Calculated properties

## cubic cobalt [#225], self-supporting film (orientation (111), thickness 2.2 nm), 11 ML thick
RPBE on rescaled PBEsol geometries results
largest atomic magnetic moment: 1.76 μB
lowest atomic magnetic moment (negative if opposed to the largest): 1.69 μB
net sum of the atomic magnetic moments (per 11-atom cell): 18.81 μB